With PBEsol+DMFT, we obtain for FeAl6 (space group Cmcm, orthorhombic) a largest lasting moment of a d shell in the paramagnet of 0.096 μB and a largest instantaneous moment of a d shell of 1.631 μB. With DFT (r2SCAN), we obtain for the (10-10) surface of Sc2Ni3Si (space group P63/mmc) (8.6 Å film) a density of states within about 0.2 eV of the Fermi level of 0.743 states/eV per atom. Calculations on KTl2AgH4 (space group Imm2, orthorhombic) with PET-MAD-S 1.6 (machine-learned potential) yield a volume of 18.4 Å³ per atom. Calculations on Bi2OS2 (space group C2/m, monoclinic) with r2SCAN+D3(BJ) yield a formation energy of -0.77 eV per atom. With hybrid DFT (HSE06), we obtain for the point defect C_O (3-fold site) in M-yttrium tantalate (space group C2/c, monoclinic) (12.5% C substitution) (remark: doubtful: two programs disagree under PBEsol) a largest spin moment on one atom of 1.071 μB. With DFT (r2SCAN), we obtain for an Ag2SiSeTe2(0 1 0) slab (space group Cmc21, orthorhombic) (film thickness 11.1 Å) an ionization potential of 5.29 eV. With DFT-PBEsol, we obtain for a Cu2GeSTe2(1 0 0) slab (space group Imm2, orthorhombic) (film thickness 4.2 Å) an electron affinity of 4.01 eV. Calculations on the point defect W_Sn in α-tin (space group Fd-3m, cubic) (substituted fraction x = 1/32) with r2SCAN+rVV10 (remark: doubtful: a missing or small moment may come from starting with too little spin, or none) yield a density of states within about 0.4 eV of the Fermi level of 0.232 states/eV per atom.